r²SCAN with HSE06 band edges predicts that a W substitutional on Zr (W_Zr) in monoclinic ZrO2 (at the chemical-potential limit giving the lowest formation energy, Δμ(W) = 0 eV, Δμ(Zr) = -4.94 eV (elemental references)) (remark: an unsure finite-size correction; not checked against measurements) has a formation energy at the VBM for charge state -4 of 21.03 eV.

r²SCAN with HSE06 band edges gives an I substitutional on P (I_P) in GaP (gallium phosphide) (at the chemical-potential limit giving the lowest formation energy, Δμ(I) = -1.06 eV, Δμ(P) = -1.05 eV (elemental references)) (remark: not converged with the cell's size; not checked against measurements) a formation energy at the VBM for charge state +2 of 0.35 eV, a formation energy at the VBM for charge state +1 of 2.02 eV, a formation energy at the VBM for charge state 0 of 3.77 eV and a formation energy with the Fermi level at midgap of 2.61 eV.

r²SCAN with HSE06 band edges gives a Pt substitutional on Y (Pt_Y) in rhombohedral YOF (at the chemical-potential limit giving the lowest formation energy, Δμ(Pt) = 0 eV, Δμ(Y) = -8.07 eV (elemental references)) (remark: not checked against measurements) a formation energy at the VBM for charge state -3 of 14.29 eV and a formation energy with the Fermi level at midgap of 1.86 eV.

r²SCAN with HSE06 band edges predicts that an Ir substitutional on Sc (Ir_Sc) in cubic Sc2O3 (site 8a, first shell 6 × O at 2.12 Å on average, in the dopant's best-case growth limit, with Ir at 0 eV and Sc at -7.52 eV versus their elemental reference phases) (remark: not checked against measurements) has a formation energy at the VBM for charge state -3 of 15.07 eV and a formation energy with the Fermi level at midgap of 0.88 eV.